DFT results

PBEsol on HSE06 geometries predicts that a magnesium vacancy adjacent to titanium on the magnesium site in magnesium monoxide (MgO) (charge -1, spin 1/2, about Cs symmetry, nucleus: Ti with 6 O at 1.95 to 2.17 Å, part of the defect and with the most spin) (remark: not checked against measurements) has a nuclear quadrupole coupling constant C$_{Q}$ of ⁴⁷Ti of 31.5 MHz. RPBE at r2SCAN's lattice predicts that an interstitial lithium atom adjacent to gold at a substitutional site in elemental silicon (Si) (q = -1, point group Cs, approximately C_3v) has a length of the Li–Au bond at the defect center in a supercell of 64 lattice sites with single-k-point sampling of 2.457 Å.